ZnInGaO4 [No. 160], O vacancy, ordered structure, O site coordinated by 3 Ga and 1 Zn, neutral charge state, defect concentration 1×10²⁰ cm⁻³, directionally averaged / HSE06 (partly with r²SCAN force constants) + T-matrix and Boltzmann transport (remark: the same calculation in r2SCAN missed its lab check; the real, disordered material conducts heat much less well; probably a little high, from the phonon mesh; a lower structure may have been missed; this charge state may not be the stable one) / lattice thermal conductivity reduction at room temperature 15 % / thermal resistivity increment ΔW (300 K) 6.9 m K/kW
β-SiC, Ca_Si center, 1 × 10²⁰ cm⁻³ defects in the -1 charge state, 1 unpaired electron each, excluding scattering by free carriers / r²SCAN + T-matrix and Boltzmann transport (remark: this method missed its lab check on dopants that give free carriers; the defect's scattering is probably a little low; leaves out scattering by the defect's spin or reorientation; may not be converged in the phonon mesh) / lattice thermal conductivity reduction at room temperature 56 % / thermal resistivity increment ΔW (300 K) 2.5 m K/kW